formula & symmetry & system & method & remark & result \\
\hline
chlorinated monoclinic HfO2(-111), with 9.2 Cl per nm² & - & ligand transfer Cl* + Zn(C2H5)2 → C2H5* + ZnCl(C2H5), which hands C2H5 to a top Hf atom (originally bonded to 4 O and 3 Cl), 1.31 nm² cell & r²SCAN+rVV10 & includes the strain of a crowded layer & ΔZPE_ads (before reaction) 0.03 eV \\
the reaction MoCl2* + H* → MoCl* + HCl* on Mo(321) & - & - & harmonic transition-state theory on RPBE//rev-vdW-DF2 & the barrier may be far too high, as the path may not begin at the reactant's lowest pose; probably too high; only an estimate, as no saddle converged & log10(k$_{f}$/s⁻¹) at 200 °C, per site at unit coverages -10.7; log10(k$_{f}$/s⁻¹) at 300 °C, per site at unit coverages -6.3; log10(k$_{f}$/s⁻¹) at 400 °C, per site at unit coverages -3.1; log10 of the reverse rate constant in s⁻¹ at 300 °C, per site at unit coverages 13.1 \\
gaseous GaCl(OH2) & - & name: aquachlorogallium & ωB97M-V//ωB97X-D3(BJ) & not checked against measurements & vertical IP 9.37 eV; adiabatic ionization energy (AIE) 8.67 eV; adiabatic electron affinity EA_ad (anion fragments into a weakly bound complex) 0.27 eV; E(neutral) − E(anion) at the optimised anion geometry (weakly bound fragments) 0.73 eV \\
the gas-phase reaction GaH3(py) → GaH3 + pyridine & - & py: pyridine & a collision-limit estimate on PBE0-D3(BJ) & not checked against measurements & maximum possible log10 k∞ at 200 °C, k∞ in s⁻¹ 6.3; maximum possible log10 k∞ at 300 °C, k∞ in s⁻¹ 8.1; maximum possible log10 k∞ at 400 °C, k∞ in s⁻¹ 9.4 \\
the reaction cyclo[CH2CH2CH2CH2CH2CH2CH2CH2]* → cyclo[CH2CH2CH2CH2CH2CH2CH2CH]* + H* on Cu(111) & - & - & optB88-vdW//rev-vdW-DF2 & the same calculation in rev-vdW-DF2 missed its lab check & E$_{a}$ from the adsorbed reactant 1.62 eV; transition-state energy referenced to the vapor-phase reactant 0.84 eV \\
clean NiAl(110) surface & - & C atom (bonded to 2 F, and to Ni of the surface) of intact adsorbed CF2, surface concentration Γ = 1.08 nm⁻² & RPBE ΔSCF on r²SCAN+rVV10 geometries & its lab check passed, but had no case like this; at best metastable, as a reacted form is lower & C 1s core-level binding energy (CLBE, Fermi-level reference, aligned to one measured peak) 287.02 eV \\
polar orthorhombic (Pca21) Hf$_{0.75}$Zr$_{0.25}$O$_{2}$ with Sr on 3.12% of the cation sites and compensating vacancies on 1.56% of the O sites & - & cell and ions relaxed to zero stress, single Hf$_{23}$Zr$_{8}$SrO$_{63}$ SQS cell & r²SCAN+rVV10 & - & ε$_{r}$^S (static, mean) 22.0; clamped static relative permittivity along a (long axis) 19.6; strain-clamped static dielectric constant ε$_{bb}$ 23.1; static dielectric constant along the polar c axis at fixed strain 23.3 \\
K–Ru pair (neutral atoms, isolated) & - & lowest-energy electronic solution found & scalar-relativistic r²SCAN & - & HOMO level at 0.6 Å separation -4.03 eV; HOMO level at 0.7 Å separation -4.05 eV; HOMO level at 0.8 Å separation -4.50 eV; HOMO level at 0.9 Å separation -5.01 eV; HOMO level at 1 Å separation -5.51 eV; HOMO level at 1.1 Å separation -5.21 eV \\
unsupported (101) nanosheet comprising 4 cationic layers of orthorhombic Pca21-ZrO$_{2}$ & - & polar axis [001], no adsorbates & r²SCAN on r²SCAN+rVV10 geometries & not checked against measurements; includes the effect of the field from its faces' net charge & surface excess energy per unit area relative to the parent crystal, averaged over both sides 1.741 J m-2; energy measured from that of the bulk P21/c monoclinic structure 1057.5 meV per cation \\
bimolecular gas-phase exchange NbBr$_{5}$ + Si$_{2}$H$_{6}$ → NbHBr$_{4}$ + SiH$_{3}$SiH$_{2}$Br & - & - & transition-state theory with Eckart tunneling on r²SCAN-D4//ωB97X-D3(BJ) & not checked against measurements & log₁₀ of the rate coefficient in cm³ molecule⁻¹ s⁻¹ at 100 °C in the high-pressure limit -24.3; log₁₀ of the rate coefficient in cm³ molecule⁻¹ s⁻¹ at 200 °C in the high-pressure limit -22.3; log₁₀ of the rate coefficient in cm³ molecule⁻¹ s⁻¹ at 300 °C in the high-pressure limit -21.0; log₁₀ of the rate coefficient in cm³ molecule⁻¹ s⁻¹ at 400 °C in the high-pressure limit -20.0 \\
interface-adjacent O vacancy in the SiO$_{2}$/4H-SiC(11$\bar{2}$0) heterostructure & - & 1.7 Å deep in the a-SiO$_{2}$ layer measured from interface 2, bonded to 2 Si & r²SCAN & one site in one model; one charge is only metastable; the carrier is trapped on other atoms nearby; the defect moves or rebonds away from this site; the same calculation in HSE06 missed its lab check & E$_{t}$ − E$_{v}$ (-1/-2), 4H-SiC 3.32 eV \\
an adlayer of atomic Br on N/Ti-terminated TiN(100) & - & 1.07 nm² cell & RPBE//rev-vdW-DF2 & not checked against measurements & average formation energy per adsorbate with respect to Br$_{2}$ gas, 0.9 adsorbates/nm² -1.99 eV; average formation energy per adsorbate with respect to Br$_{2}$ gas, 1.9 adsorbates/nm² -1.87 eV; average formation energy per adsorbate with respect to Br$_{2}$ gas, 2.8 adsorbates/nm² -1.79 eV; average formation energy per adsorbate with respect to Br$_{2}$ gas, 3.7 adsorbates/nm² -1.70 eV; average formation energy per adsorbate with respect to Br$_{2}$ gas, 5.6 adsorbates/nm² -1.53 eV; average formation energy per adsorbate with respect to Br$_{2}$ gas, 6.5 adsorbates/nm² -1.40 eV \\
4H-SiC & - & manganese replacing silicon (MnSi), 4H structure, spin-1 center with net charge +1, h site of the Si sublattice, roughly C_3v symmetry & DD-PBE0 on HSE06 geometries & may be spin-contaminated & N↑ − N↓ summed over all C atoms -0.56 electrons; N↑ − N↓ summed over all Mn atoms 2.44 electrons; N↑ − N↓ summed over all Si atoms 0.12 electrons \\
gaseous AlCl2(NH3) & - & name: amminedichloroaluminium & ωB97X-D3(BJ) & - & zero-point energy 1.149 eV; harmonic frequency of the softest vibrational mode 96 cm-1; harmonic wavenumber of the highest-frequency mode 3607 cm-1 \\
H interstitial at the asymmetric 70° (10 $\bar{6}$ $\bar{4}$ 1)/(8 $\bar{6}$ $\bar{2}$ $\bar{9}$) grain boundary in hcp Ru & - & site 3 of 112, sorted from most to least stable with an ML potential, 0.99 solute atoms nm⁻² & RPBE & not checked against measurements & segregation energy E$_{seg}$, referenced to the lowest-energy site in bulk Ru (negative means segregation is favorable) -0.33 eV \\
a-Ta$_{2}$O$_{5}$ with a surface OH coverage of 4.7 per nm² & - & (dimethylamino)trimethylsilane adsorbed, supercell area of 1.27 nm² & optB88-vdW//r²SCAN+rVV10 & not checked against measurements; one patch of a glass that a learned potential made; the slab has a lower form & E$_{ads}$ of the molecule (negative = bound) -1.40 eV \\
SnCl$_{4}$ adsorbed on the clean NiSi(010) surface, indexed in the Pnma setting with b shortest & - & adsorbed without dissociation, 0.89/nm² & r²SCAN+rVV10 & not checked against measurements; partly dissociated, with a bond stretched by over 18%; the thin slab distorts; the surface is metastable, as it has a lower form; at best metastable, as a reacted form is lower in r2SCAN+rVV10 & binding energy to the surface (negative if bound) -3.70 eV \\
amorphous AlOF & - & reaction Al* + 3 F* + 3 Sn(acac)2(g) → Al vacancy + Al(acac)3(g) + 3 SnF(acac)(g) at a top Al atom (originally bonded to 4 F and 2 O), on a reconstructed surface, cell area 1.39 nm² & RPBE//r²SCAN+rVV10 & r2SCAN+rVV10 missed its lab check on which materials etch; one site of one small amorphous model & total reaction energy per atom removed 1.14 eV \\
m-Hf$_{0.5}$Zr$_{0.5}$O$_{2}$ (011) slab in vacuum (P21/c, 8 cation layers) & - & strained -3% along both in-plane axes, Hf and Zr on alternating atomic planes, nothing adsorbed & r²SCAN+rVV10 & this method missed its lab check & Δd_7,8/d$_{bulk}$ (cation layers counted from the higher-vacuum-level face) -6.7 % \\
orthorhombic hafnium silicide (HfSi$_{2}$) & Cmcm, orthorhombic & hop of a host Si atom into an adjacent Si vacancy, Si(4c) → Si(4c), d = 3.41 Å, jump vector (-0.5, 0.2, 0) in units of a, b, c, shortest Si-Si distance 2.58 Å at the initial site and 2.39 Å at the final site, Si being the nearest neighbor at both & PBEsol & not checked against measurements & activation barrier for the jump 1.74 eV; reverse barrier height E$_{b}$(reverse) 1.14 eV \\
fluorinated wurtzite ZnO(0001), with 5.6 bridging F per nm² & - & band of the symmetric Zn-F stretch of F bonded to three Zn (mixed with the motion of the slab's own bonds; 6 modes per cell), simulation cell of 1.1 nm² & r²SCAN+rVV10 & not checked against measurements; the slab has an unscreened polarization field; less sure, as it couples to atoms that were held & absolute IR intensity A per cell (E-field perpendicular to the surface) 98 km/mol \\
[In(C$_{3}$H$_{2}$O$_{4}$)$_{2}$(H$_{2}$O)$_{2}$]− in water & - & octahedral, singlet, ligand bound by 4 carboxyl O; ligand, in any protonation state: malonate & ωB97M-V/SMD//B3LYP-D4 with no outer waters & a structure keeps a stray imaginary mode & minimum WBI of the In–O bonds to the ligand's carboxyl donor atoms 0.38; largest indium–carboxyl oxygen Wiberg bond order 0.39; In–OH₂ bond order (Wiberg) 0.27 \\
Ir & Fm-3m & free-standing 2.32 nm thick (110) film, 17 atomic layers, 300 K, current along [001] & PBEsol on rescaled r²SCAN geometries & not checked against measurements & ballistic conductance per unit width at E − E$_{F}$ = -0.2 eV 35.2 G₀/nm; ballistic conductance per unit width at E − E$_{F}$ = -0.1 eV 36.1 G₀/nm; ballistic conductance per unit width at E − E$_{F}$ = +0.1 eV 40.1 G₀/nm; ballistic conductance per unit width at E − E$_{F}$ = +0.2 eV 41.0 G₀/nm \\
RuAl & Pm-3m & interstitial B, most stable site, B next to 2 Al and 4 Ru, B taken from B2H6 with release of H2 & r²SCAN & not checked against measurements & solution energy without ZPE correction 0.98 eV; solution energy E$_{sol}$ including zero-point energy 0.67 eV \\